Calculated properties

Within DD-PBE0 on HSE06 geometries, Na(Ga) in monoclinic gallia (charge -1, spin 1/2, on the Ga site with 6 O at a mean 2.00 Å, about C1 symmetry, nucleus: Ga with 4 O at 1.81 to 1.90 Å, 1.9 Å from the atom with the most spin) (remark: the isotropic part lacks core polarization) is found to have a gallium-69 contact hyperfine constant of -79.8 MHz and a ⁶⁹Ga anisotropic hyperfine parameter b (A∥ = a + 2b) of -1.89 MHz.
Within r²SCAN on HSE06 geometries, the Al(Ga)–N(i) center in GaN (gallium mononitride) (charge +1, spin 1, about Cs symmetry, nucleus: Ga with 4 N at 1.90 to 1.96 Å, 1.96 Å from the atom with the most spin, mean of 2 alike) (remark: the isotropic part lacks core polarization; in a test radical the isotropic part was over 25% off the all-electron value) is found to have a gallium-69 contact hyperfine constant of 47.7 MHz and a ⁶⁹Ga anisotropic hyperfine parameter b (A∥ = a + 2b) of 10.9 MHz.